formula; space group; case; method; result
TiMo4Cr3N8; P3m1; at 6 GPa; r2SCAN; "lattice parameter a 2.790 Å; lattice parameter c 21.68 Å; density ρ 7.951 g cm⁻³; mean nearest-neighbour distance 2.082 Å; minimum distance from N to its nearest neighbors 2.018 Å; d_max from N to its first coordination shell 2.199 Å"
CsSrBr3; Pnma; uniaxially strained by -2.25% along [010]; PBEsol; "lattice parameter a 8.418 Å; unit cell dimension b 11.39 Å; lattice parameter c 8.185 Å; density ρ 3.895 g cm⁻³; mean nearest-neighbour distance 3.099 Å; minimum distance from Br to its nearest neighbors 2.958 Å"
Hf2SnGeO8; Cmm2; -; PBEsol; "lattice parameter a 6.648 Å; unit cell dimension b 6.661 Å; lattice parameter c 6.274 Å; density ρ 8.085 g cm⁻³; mean nearest-neighbour distance 1.978 Å"
Ru3Ni5Ge2Si2; P3m1; -; PBEsol; "lattice parameter a 3.996 Å; lattice parameter c 10.32 Å; density ρ 9.285 g cm⁻³; mean nearest-neighbour distance 2.398 Å; minimum distance from Ru to its nearest neighbors 2.397 Å; d_max from Ru to its first coordination shell 2.888 Å"